Computed values

4H-SiC, scandium atom occupying a silicon lattice site next to a gallium atom occupying a silicon lattice site, ground-state structure at each charge state q
functional: DD-r2SCAN
remark: the spin is unsure; not checked against measurements
lowest principal value of the elastic dipole (positive if it expands the crystal) (charge 0): 12.5 eV
middle principal value of the elastic dipole (positive if it expands the crystal) (charge 0): 22.2 eV
highest principal value of the elastic dipole (positive if it expands the crystal) (charge 0): 22.3 eV

GaAs, rhodium atom occupying a gallium lattice site, ground-state structure at each charge state q
functional: DD-r2SCAN
remark: the spin is unsure
lowest principal value of the elastic dipole (positive if it expands the crystal) (charge 0): -4.7 eV
middle principal value of the elastic dipole (positive if it expands the crystal) (charge 0): 0.7 eV
highest principal value of the elastic dipole (positive if it expands the crystal) (charge 0): 0.7 eV

AlN, zirconium atom occupying an aluminum lattice site next to a carbon atom occupying a nitrogen lattice site, ground-state structure at each charge state q
functional: HSE
remark: not checked against measurements
lowest principal value of the elastic dipole (positive if it expands the crystal) (charge +1, Fermi level at the valence band top): 12.8 eV
middle principal value of the elastic dipole (positive if it expands the crystal) (charge +1, Fermi level at the valence band top): 16.0 eV
highest principal value of the elastic dipole (positive if it expands the crystal) (charge +1, Fermi level at the valence band top): 16.0 eV